Q: What does r2SCAN+rVV10 give for Mg2InBi in No. 123?
A: The σ_abs/V for a small spherical nanoparticle in water at λ = 400–700 nm is 12 μm²/μm³ and the σ_abs/V for a small spherical nanoparticle in water at λ = 700–1350 nm is 3.1 μm²/μm³.